DFT results

We ran r2SCAN+rVV10 on a coherently strained Os film on bare cubic TaN(100) (remark: this method missed its lab check on wetting; depends on the slab's thickness, as the crystal is unstable; includes a change of the substrate itself; a form with a torn or sheared substrate is lower; a soft, vacancy-free slab, unlike the real crystal; the slab's layers can slide, which moves energies by 0.2 eV) and found that its energy change per atom on transferring metal from its unstrained bulk to monolayer 2 is 0.80 eV.